Simulation summary

compound	system	method	remark	quadrupole coupling C_Q of ⁶⁷Zn [MHz]	field-gradient asymmetry η
amorphous Ga-Zn-O with Ga:Zn = 1:2	Zn atom (bonded to 4 O; 3.32 Å from the defect) at an O vacancy holding one H (charge -1; as H on metal; the missing O was bonded to 1 Ga and 3 Zn; nearest metals Zn at 1.3 Å, Ga at 1.7 Å, Zn at 2.0 Å, Zn at 2.1 Å and Zn at 3.2 Å)	r2SCAN meta-GGA	such values missed their lab check; a learned potential made the glass; it may ionize in a larger cell; metals trap two of the electrons, and in HSE06 such forms are almost never as stable as charge +1	31.7	0.30
amorphous In-Zn oxide (In:Zn = 1:3)	Zn atom (neighbours O at 1.84, 1.86 and 1.95 Å; nearest metal Zn at 2.91 Å; 2.44 Å from the defect) at interstitial H (charge +1; as a hydroxyl; nearest metals Zn at 2.3 Å, Zn at 2.4 Å, In at 2.6 Å, In at 2.8 Å and In at 2.9 Å)	r2SCAN meta-GGA	such values missed their lab check; a learned potential made the glass	56.5	0.37